RbBiZnTe3 (Cmcm, orthorhombic) was studied in r2SCAN+rVV10, where its volume equals 34 Å³ per atom.